Computed values

Crystal & Symmetry & Case & Functional & Remark & Result & experimental value \\
\hline
tetragonal NaScSn intermetallic & No. 129 & - & r2SCAN & - & effective hole mass mh* along the direction of largest mass 3.59 m_0; density of states effective mass of holes mdh 5.95 m_0; VB1–VB2 splitting at the VBM 0.35 eV; minimum VB1–VB2 splitting over states near the VBM 0.00 eV; electron vs. hole anisotropy contrast 1.7; max(⟨me*⟩, ⟨mh*⟩) 1.80 m_0 & - \\
orthorhombic LiCaFeAs2 (lithium calcium iron arsenide) & No. 36 & - & r2SCAN & - & ΔHf -0.79 eV atom⁻¹ & - \\
monoclinic NaScCl4 (sodium scandium chloride) & No. 13 & - & HSE06+D3 & - & net magnetization 0.00 μ_B/atom & - \\
tetragonal RbSrSb (rubidium strontium antimonide) & No. 129 & - & r2SCAN+rVV10 & - & volume per atom 45.0 Å3/atom & - \\
orthorhombic Tm2S3 (thulium sulfide) & No. 62 & - & r2SCAN & - & density ρ 6.98 g/cm³; energy relative to the most stable decomposition products 35 meV per atom & density = 6.83 g/cm³ (III, Sb2S3 type, single crystal, directly measured density) \\
trigonal LiNbO3 & - & - & DD-r2SCANH with spin-orbit coupling & - & lowest direct band-to-band transition energy minus band gap in DD-r2SCANH 0.09 eV & - \\
K4Li5Au & I4/mmm & - & r2SCAN & - & ΔHf -0.10 eV atom⁻¹ & - \\
SrCd2BrCl5 & P3m1 & - & r2SCAN+D3 & - & volume per atom 27.5 Å3/atom & - \\
orthorhombic LiCaGe (lithium calcium germanide) & No. 62 & - & r2SCAN & - & spin polarization of the current (negative for minority spin) 0.0 %; ħω_p (minimum over directions) 2.15 eV; ωp (maximum over directions) 3.90 eV; resistivity scaling figure of merit ρ0 × λ 22.0 10⁻¹⁶ Ω m²; ρ × λ (best axis) 12.4 10⁻¹⁶ Ω m²; resistivity–mean free path product along the least favorable axis 37.6 10⁻¹⁶ Ω m² & - \\
orthorhombic Ba2CdAs2 (barium cadmium arsenide) & No. 36 & - & HSE06 & - & calculated minimum direct energy gap 1.07 eV & - \\
tetragonal NaBa2BiO (sodium barium bismuth oxide) & No. 123 & - & PBEsol, Reuss's bound at 300 K & - & Reuss lower bound on the bulk modulus at T = 300 K from GGA-PBEsol 38 GPa & - \\
rock-salt YSe & No. 225 & - & r2SCAN & - & net magnetization 0.00 μ_B/atom & - \\
hexagonal WMoS4 (tungsten molybdenum sulfide) & No. 187 & - & r2SCAN+D4 & - & electron band mass 0.71 m_0 & - \\
thortveitite (Sc2Si2O7) & C2/m & - & r2SCAN & - & pressure coefficient of the highest zone-center phonon frequency 5.21 cm⁻¹ per GPa; Grüneisen constant of the highest-wavenumber vibration at the Brillouin zone centre 0.77; pressure coefficient of the highest-frequency Raman-active mode 5.76 cm⁻¹ per GPa; minimum Grüneisen parameter of zone-center modes above 50 cm⁻¹ -2.05; bulk modulus from hydrostatic compression 171 GPa; highest zone-centre vibrational wavenumber excluding the longitudinal-optical (LO) shift 1159 cm⁻¹ & - \\
trigonal RbInW2O8 (rubidium indium tungsten oxide) & No. 164 & - & at 0 K, the Pockels tensor & - & largest clamped electro-optic coefficient 0.00 pm/V; highest ratio of constant-strain n³r to relative permittivity along the field 0.00 pm/V; constant-strain EO figure of merit n³r in the most favorable direction 0.0 pm/V & - \\
orthorhombic ZrTiN (zirconium titanium nitride) & No. 74 & - & linear response in PBEsol & - & EPC constant λ 0.26 & - \\
rhombohedral Bi2SnS4 (bismuth tin sulfide) & No. 166 & - & r2SCAN+rVV10 & - & ΔHf -0.42 eV atom⁻¹ & - \\
orthorhombic ScTcB4 (scandium technetium boride) & No. 65 & - & r2SCAN & - & net magnetization 0.00 μ_B/atom & - \\
cubic Na3VO4 (sodium vanadium oxide) & No. 215 & - & r2SCAN & - & maximum thickness-mode coupling k_t² for longitudinal bulk acoustic waves 8.2 %; d33,max 12.7 pC/N; largest e33 over all crystal orientations 0.58 C m⁻²; largest thin-film transverse piezoelectric coefficient e31,f 0.59 C m⁻²; maximum piezoelectric voltage constant g33 232.2 mV m/N; highest thin-film figure of merit for energy harvesting (e31,f²/ε) 7.1 GPa & - \\
layered antiperovskite Na4OI2 & - & - & r2SCAN & without LO-TO splitting & highest optical phonon frequency at Γ 381 cm⁻¹ & - \\
orthorhombic Ge1 Mg1 N2 & No. 26 & - & HSE06 & - & ΔHf -0.59 eV atom⁻¹ & - \\
monoclinic Tb2TaWC3 (terbium tantalum tungsten carbide) & No. 8 & - & PET-OMat, quasi-harmonic to first order, on a structure that the potential relaxed and DFT didn't & - & αL (directional avg., 300 K, ML potential) 6.6 ×10⁻⁶ K⁻¹; average coefficient of linear thermal expansion between 300 and 1000 K from a machine-learned interatomic potential 7.6 ×10⁻⁶ K⁻¹; thermodynamic Grüneisen parameter at 300 K computed with a machine-learned interatomic potential 1.40; MLIP-predicted isochoric thermal pressure coefficient at 300 K 3.04 MPa/K & - \\
trigonal CsBiO2 (cesium bismuth oxide) & No. 164 & - & r2SCAN & - & volume per atom 23.6 Å3/atom & - \\
Cu3TaTe4 & P-43m & temperature: 300, bands: hse06, carriers: electrons, doping: 19 & phonons at Γ and the response to a field (r2SCAN) & - & εs (AMSET input) 8.8; effective polar optical phonon energy 17 meV & - \\
Li5Sc2TaO8 & C2 & - & HSE06 & - & volume per atom 9.7 Å3/atom & - \\
hexagonal Hf2ZrHgB4 (hafnium zirconium mercury boride) & No. 187 & - & r2SCAN & - & density ρ 11.12 g/cm³; energy relative to the most stable decomposition products 35 meV per atom; E_coh 6.28 eV atom⁻¹; DOS at the Fermi level 0.18 per eV per atom & - \\
NaTaTeS & R3m & - & r2SCAN & - & ΔHf -0.94 eV atom⁻¹ & - \\
orthorhombic RbCu2VS4 (rubidium copper vanadium sulfide) & No. 40 & - & r2SCAN, of the electrons alone & - & birefringence Δn 0.305; RI 2.379 & - \\
K2CdCl2F2 & I4/mmm & - & r2SCAN, an upper bound & - & energy gain from the polar distortion 0.0 meV per atom; barrier height ΔE for switching the polarization from +P to −P 0.0 meV per atom & - \\
trigonal LiRaLaCl6 (lithium radium lanthanum chloride) & No. 143 & - & HSE06 & - & calculated VBM–CBM gap 6.03 eV & - \\
trigonal Ti2NbS6 (titanium niobium sulfide) & No. 164 & - & r2SCAN & - & ΔHf -1.39 eV atom⁻¹ & - \\
NaI3Br3 & Cm & - & r2SCAN+rVV10 & - & volume per atom 35.6 Å3/atom & - \\